Calculated properties

TASK predicts that a 2D form of Bi2Sb2STe5 (P2/m, #10) (1 ML) has an ionisation energy of 5.23 eV. DFT-HSE06 predicts that the (10-11) surface of MgZn2N2 (P-3m1) (7.7 Å film) has an electron affinity (EA) of 2.98 eV. DFT-HSE06 gives TaMnB4 (P6/mmm) an electronic density of states near the Fermi level (within about 0.4 eV) of 0.196 states/eV per atom and a maximum atom-resolved spin moment of 3.111 Bohr magnetons. DFT-PBEsol predicts that tantalum substituting for niobium in NbSi (P213, #198) (1 of 16 replaced) has a substitutional energy of 0.03 eV. vdW-DF-cx gives AlScAgLiSe4 (I-4, #82) a volume of 25.3 Å³/atom. MS1 predicts that L21 GaNi2Nb has an electronic density of states near the Fermi level (within about 0.2 eV) of 0.550 states/eV per atom and a ⟨vF⟩ of 3.761 10⁵ m/s. rVV10 gives nitrogen substituting for oxygen in MoOCl3 (molybdenum trichloride oxide) (C2, #5) (1 of 6 replaced) (remark: doubtful: the result may have an error that comes from the set-up or the analysis) a maximum atom-resolved spin moment of 0.462 Bohr magnetons. DFT-r2SCAN gives AuPt8 (I4/mmm, #139) an electronic density of states near the Fermi level (within about 0.4 eV) of 1.415 states/eV per atom.